Simulation summary

1. m-ZrO2: G0W0+BSE index of refraction at 589 nm (excitons included) 2.291; vs lab value: refractive index = 2.19 (baddeleyite, at 589 nm, single value)
2. cubic LaGaO3: HSE06+BSE index of refraction at 589 nm (excitons included) 2.247
3. InSnGaF6 (P3): HSE06+BSE index of refraction at 589 nm (excitons included) 2.085
4. SnH2Br2 (C2/c): G0W0+BSE index of refraction at 589 nm (excitons included) 1.986
5. B3 BeS, (111) biaxial strain, ε = +1.5%: HSE06+BSE index of refraction at 589 nm (excitons included) 2.506
6. Pb3SeO6 (R-3): HSE06+BSE index of refraction at 589 nm (excitons included) 2.680
7. SrAt2 (P-3m1): HSE06+BSE index of refraction at 589 nm (excitons included) 2.273
8. AgAlS2 (P42/m): HSE06+BSE index of refraction at 589 nm (excitons included) 2.168; vs lab value: AgAlS2 (chalcopyrite, I-42d): refractive index = 2.3
9. Zn2HfGeO6 (R3): HSE06+BSE index of refraction at 589 nm (excitons included) 2.045
10. coesite (SiO2), +1.6% (010) biaxial strain, out-of-plane dimension fixed: G0W0+BSE index of refraction at 589 nm (excitons included) 1.594; vs lab value: unstrained SiO2 (moganite, C2/c): refractive index = 1.52 (at 589 nm, mean index)
11. wurtzite-derived Zn2PN3: HSE06+BSE index of refraction at 589 nm (excitons included) 2.263
12. NaMg2AlSeS3 (Cm), (010) biaxial strain, ε = +2%: HSE06+BSE index of refraction at 589 nm (excitons included) 2.305
13. BaAl2Hf2O8 (P-3), constrained to the BaAl2Ti2O8 lattice: G0W0+BSE index of refraction at 589 nm (excitons included) 1.785
14. BaCaY4O8 (F-43m): HSE06+BSE index of refraction at 589 nm (excitons included) 2.007
15. GaAl4N5 (I-4), +2% uniaxial strain along [110]: G0W0+BSE index of refraction at 589 nm (excitons included) 2.258
16. CdSiN2 (I-42d), (001) biaxial strain, ε = -1.2%: HSE06+BSE index of refraction at 589 nm (excitons included) 2.371